DFT results

Task: estimate the DFT (PBEsol) result for Ba3 O6 Tl2 (space group I4/mmm).
Answer: 589 nm reflectivity 17.58 %, refractive index at a wavelength of 589 nm 2.296, imaginary refractive index (589 nm) 0.529, refractive index at a wavelength of 193 nm 1.880 and imaginary refractive index (193 nm) 1.021

Task: estimate the r2SCAN meta-GGA result for Cd1 P2 Pb1 (space group P-4m2).
Answer: 589 nm reflectivity 32.29 %, refractive index at a wavelength of 589 nm 3.090, imaginary refractive index (589 nm) 1.235, refractive index at a wavelength of 193 nm 1.383 and imaginary refractive index (193 nm) 2.271

Q: What does r2SCAN meta-GGA give for calcium titanium sulfide (space group Pm-3m)?
A: The 589 nm reflectivity is 52.80 %, the refractive index at a wavelength of 589 nm is 4.341, the imaginary refractive index (589 nm) is 2.874, the refractive index at a wavelength of 193 nm is 1.252 and the imaginary refractive index (193 nm) is 1.207.

Task: estimate the r2SCAN meta-GGA result for Al2 Co3 Nb1 (space group P4/mmm).
Answer: 589 nm reflectivity 53.07 %, refractive index at a wavelength of 589 nm 3.325, imaginary refractive index (589 nm) 3.104, refractive index at a wavelength of 193 nm 1.703 and imaginary refractive index (193 nm) 2.332

Q: What does LAK give for Bi1 O6 Ru2 (space group P-31m) (+1% (0001) biaxial strain)?
A: The 589 nm reflectivity is 16.23 %, the refractive index at a wavelength of 589 nm is 2.094, the imaginary refractive index (589 nm) is 0.653, the refractive index at a wavelength of 193 nm is 2.301 and the imaginary refractive index (193 nm) is 1.745.

Task: estimate the r2SCAN meta-GGA result for Ga5Bi2AsSb2 (space group I-4m2).
Answer: 589 nm reflectivity 42.07 %, refractive index at a wavelength of 589 nm 3.706, imaginary refractive index (589 nm) 1.856, refractive index at a wavelength of 193 nm 0.859 and imaginary refractive index (193 nm) 2.266

Task: estimate the HSE06+BSE result for Ca1 O6 Pb2 Zr1 (space group F-43m).
Answer: 589 nm reflectivity 16.92 % and refractive index at a wavelength of 589 nm 2.397

Q: What does DFT (PBEsol) give for iron digermanide (space group I4/mcm)?
A: The 589 nm reflectivity is 49.54 %, the refractive index at a wavelength of 589 nm is 3.841, the imaginary refractive index (589 nm) is 2.648, the refractive index at a wavelength of 193 nm is 1.200 and the imaginary refractive index (193 nm) is 3.085.

Q: What does WC give for Cu1 O1 P1 Th1 (space group P4/nmm)?
A: The 589 nm reflectivity is 45.18 %, the refractive index at a wavelength of 589 nm is 4.502, the imaginary refractive index (589 nm) is 1.606, the refractive index at a wavelength of 193 nm is 2.146 and the imaginary refractive index (193 nm) is 2.201.

Q: What does DFT (PBEsol) give for ordered SnS0.2Se0.8 (space group C2/m) (under 1.5 GPa)?
A: The 589 nm reflectivity is 65.78 %, the refractive index at a wavelength of 589 nm is 4.761, the imaginary refractive index (589 nm) is 4.739, the refractive index at a wavelength of 193 nm is 1.116 and the imaginary refractive index (193 nm) is 1.660.

Q: What does r2SCAN meta-GGA give for Co1 Cu2 O3 (space group Pmmn)?
A: The 589 nm reflectivity is 30.45 %, the refractive index at a wavelength of 589 nm is 2.268, the imaginary refractive index (589 nm) is 1.537, the refractive index at a wavelength of 193 nm is 1.851 and the imaginary refractive index (193 nm) is 0.942.

Q: What does DFT (PBEsol) give for N3 Ti4 (space group I4/mmm)?
A: The 589 nm reflectivity is 55.89 %, the refractive index at a wavelength of 589 nm is 2.751, the imaginary refractive index (589 nm) is 3.298, the refractive index at a wavelength of 193 nm is 2.021 and the imaginary refractive index (193 nm) is 1.809.

Task: estimate the r2SCAN meta-GGA result for Ag1 Br1 Mg2 O6 (space group R3) (at the lattice parameters of Mg2AgO6I) (remark: doubtful: the cell's symmetry or starting geometry may have kept it from a lower structure).
Answer: 589 nm reflectivity 27.03 %, refractive index at a wavelength of 589 nm 2.531, imaginary refractive index (589 nm) 1.185, refractive index at a wavelength of 193 nm 1.314 and imaginary refractive index (193 nm) 1.732

Q: What does evGW0+BSE give for Al2 Bi1 La1 O6 (space group P-3m1)?
A: The 589 nm reflectivity is 13.65 % and the refractive index at a wavelength of 589 nm is 2.172.

Q: What does revTPSS give for Mn4 Nb5 Ru1 (space group P4/mmm)?
A: The 589 nm reflectivity is 65.39 %, the refractive index at a wavelength of 589 nm is 4.977, the imaginary refractive index (589 nm) is 4.669, the refractive index at a wavelength of 193 nm is 0.782 and the imaginary refractive index (193 nm) is 2.876.

Q: What does r2SCAN meta-GGA give for Ge2 Lu2 O5 (space group P-3m1) (at the lattice parameters of Sc2Ge2O5)?
A: The 589 nm reflectivity is 22.00 %, the refractive index at a wavelength of 589 nm is 2.717, the imaginary refractive index (589 nm) is 0.344, the refractive index at a wavelength of 193 nm is 1.926 and the imaginary refractive index (193 nm) is 1.575.